First-principles data

We ran r2SCAN+U on Cr2V4O13 in P21/c, monoclinic and found that its convex hull distance ΔE_hull is 0.0 meV/atom and its volumetric mass density is 3.11 g/cm^3.

We ran r2SCAN+rVV10 on RuBi4I2 in I4/m, tetragonal and found that its convex hull distance ΔE_hull is 0.0 meV/atom, its atomisation energy per atom is 3.05 eV/atom, its volumetric mass density is 8.25 g/cm^3 and its formation energy E_f calculated with spin–orbit coupling (SOC) is -0.172 eV/atom.

When Na2SnGeO5 in P4/nmm is calculated with r²SCAN, the convex hull distance ΔE_hull is 45 meV/atom, the atomisation energy per atom is 4.49 eV/atom, the volumetric mass density is 4.47 g/cm^3 and the formation energy E_f calculated with spin–orbit coupling (SOC) is -1.874 eV/atom.

When KNa2H3 in P-3m1 is calculated with r²SCAN, the convex hull distance ΔE_hull is 31 meV/atom, the atomisation energy per atom is 1.93 eV/atom and the volumetric mass density is 1.48 g/cm^3.